Q: What does HSE06 hybrid DFT give for KNa2BiBr6 [R3]?
A: The theoretical widest gap near the Fermi level is 4.518 eV and the theoretical gap between filled and empty levels is 4.518 eV.

Q: What does r2SCAN meta-GGA give for Ag substituting for Pd in PtPdNi3 [C2/m] (1 in 6)?
A: The lattice constant a is 8.470 Å, the lattice constant b is 2.657 Å, the lattice constant c is 11.44 Å, the mean distance from the doped site to its 12 nearest neighbours is 2.713 Å and the change in volume per atom is 0.570 %.

Q: What does DFT (PBEsol) give for Zn$_{5}$S$_{2}$Te$_{3}$ [I$\bar{4}$m2]?
A: The mean electron effective mass is 0.10 m_e.

Task: estimate the DFT (PBEsol) result for TaTiRu$_{2}$ [P4/mmm].
Answer: density of states within about 0.4 eV of the Fermi level 1.091 states/eV per atom and energy of mixing from TiRu and TaRu in the Pm-3m structure -20.74 meV/atom

Q: What does DFT-LDA give for BaMgAu(101) [P4/nmm] (11.9 Å thick film) (remark: doubtful: it includes the strain energy of another functional's geometry)?
A: The surface energy is 0.72 J/m2.

Q: What does r2SCAN+SOC give for CaAg$_{2}$S$_{2}$(11$\bar{2}$0) [P$\bar{3}$m1] (4.1 Å thick film)?
A: The ionization energy is 4.85 eV.

Task: estimate the r2SCAN meta-GGA result for LuScMn$_{4}$C$_{4}$ [F222] (remark: doubtful: the cell and its end members may not have kept one structure).
Answer: energy of mixing from ScMn2C2 and LuMn2C2 in the Fddd structure 2.239 meV/atom

Task: estimate the DFT (PBEsol) result for MgAg$_{2}$Zn$_{6}$ [C2/m].
Answer: bulk modulus 88 GPa